Simulation summary

## WSeTe, 2D sheet
HSE06@PBE results
remark: doubtful
valence band maximum below the vacuum level: 5.4 eV

## 2H-stannic sulfide, 2D sheet, 4 layers
PBEsol+D3(BJ) results
valence band maximum below the vacuum level: 6.5 eV
experiment: SnS2 (P-3m1): ionisation energy 6.54 eV

## MoSeTe (P6_3mc), 2D sheet, 2 layers
rSCAN results
remark: doubtful
valence band maximum below the vacuum level: 4.3 eV

## GaAl2Sb3 (Imm2), (010) surface, 13.0 Å film
HSE results
valence band maximum below the vacuum level: 5.1 eV

## GeSiN2O (Cc), (010) surface, 11.3 Å film
LDA results
valence band maximum below the vacuum level: 6.8 eV

## CrI2Cl, 2D sheet
GGA-PBE results
valence band maximum below the vacuum level: 5.9 eV

## CdSbS2Cl (Pnma), (001) facet, 12.8 Å film
MS2 results
valence band maximum below the vacuum level: 5.6 eV

## Ga5P2As3 (Cm), (010) surface, 5.9 Å film
PBEsol+D3 results
valence band maximum below the vacuum level: 5.2 eV